DFT results

At the r²SCAN level, monoclinic Sc<sub>3</sub>Ir<sub>2</sub>Si<sub>4</sub> in C2/m shows a reflectivity for light of wavelength 450 nm of 46 %, a reflectivity for light of wavelength 550 nm of 48 %, a reflectivity for light of wavelength 633 nm of 48 % and a reflectivity for light of wavelength 650 nm of 49 %.